When Sb at the B position (SbB) in cubic BN (with 1 × 10²⁰ cm⁻³ of charge-neutral defects) is calculated with HSE06 (partly with r2SCAN force constants) + T-matrix and Boltzmann transport (remark: the same calculation in r2SCAN missed its lab check; from a small supercell, whose images affect the defect strongly), the mean inverse phonon lifetime at 3 THz from defect-induced force-constant changes alone is 0.64 ns⁻¹, the mean inverse phonon lifetime at 4 THz from defect-induced force-constant changes alone is 2.2 ns⁻¹, the mean inverse phonon lifetime at 6 THz from defect-induced force-constant changes alone is 16 ns⁻¹, the mean inverse phonon lifetime at 8 THz from defect-induced force-constant changes alone is 96 ns⁻¹, the mean inverse phonon lifetime at 12 THz from defect-induced force-constant changes alone is 230 ns⁻¹ and the mean inverse phonon lifetime at 16 THz from defect-induced force-constant changes alone is 180 ns⁻¹. When a Zn atom (bonded to 4 O; 3.35 Å from the defect) at an O vacancy (charge 0; the missing O was bonded to 1 In, 1 Ga and 1 Zn; nearest metals Ga at 1.5 Å, Zn at 1.6 Å, In at 2.2 Å, Zn at 3.3 Å and Zn at 3.4 Å) in amorphous InGaZnO_x (In/Ga/Zn molar ratio 2/1/2) is calculated with DFT (r2SCAN) (remark: not checked against measurements; a learned potential made the glass; with the core hole its sign may differ), the initial-state Zn 1s core-level shift (CLS) from the mean Zn binding energy in the defect-free film is 0.85 eV and the initial-state ΔBE(Zn 1s) vs. the same atom without the defect is 0.12 eV. We ran DFT (r2SCAN) on an O atom (bonded to 1 In and 2 Ga; 3.08 Å from the defect) at interstitial H (charge -1; as H on metal; nearest metals Zn at 1.7 Å, In at 1.9 Å, Zn at 3.0 Å, Ga at 3.3 Å and Ga at 3.5 Å) in amorphous InGaZnO4 with a low mass density of 5.53 g cm⁻³ (remark: such values missed their lab check; a learned potential made the glass; usually not the lowest form at this charge) and found that its electric quadrupole coupling constant C_Q of the O-17 nucleus is -4.69 MHz and its ηQ is 0.84. We ran PBEsol on HSE06 geometries on the model's 2 O atoms bonded to two Si and one Zr in the amorphous SiO2 on the channel's lower face in a stack of ZrO2/SiO2 gate stack on Si(001) (remark: atoms' shifts narrowly missed their lab check; one small model of the interface; includes this model's interface dipole) and found that its average initial-state O 1s core-level shift relative to the mean binding energy inside the amorphous SiO2 on the top surface of the channel is 0.75 eV, its min. ΔEB(O 1s) (initial state, relative to mean EB inside amorphous SiO2 on the channel top surface) is 0.70 eV and its maximum initial-state contribution to the O 1s chemical shift with respect to the interior average of the amorphous SiO2 on the channel's upper surface is 0.81 eV.